[ωB97X-D3(BJ)] gas-phase abstraction from ReF₆ by CH₃ to form ReF₅ and CH₃F: reacting Re-F bond length in reactant 1 = 1.82 Å, Mayer bond order (MBO) of the reactive Re–F bond in the first reactant = 1.07, Hirshfeld partial charge on the Re atom of the first reactant = 0.92 e